DFT results

Compound; Case; Method; Remark; Result
an isolated pair of neutral Re atoms; lowest electronic state found, head-on collision, by centre-of-mass energy; scalar-relativistic Hartree-Fock; "not checked against measurements; lacks spin-orbit coupling, which matters here"; "closest-approach distance at 10 eV 1.730 Å; closest-approach distance at 30 eV 1.461 Å; closest-approach distance at 100 eV 1.209 Å"
isolated W adatom on Ru(0001) covered with 0.25 ML of C; -; GGA-PBEsol; "the same calculation in r2SCAN+rVV10 missed its lab check on metal adatoms; the adatom is metastable, as it's lower once it enters or rearranges the surface; the added element's arrangement is assumed"; adatom binding energy relative to the free atom (negative = bound) -7.832 eV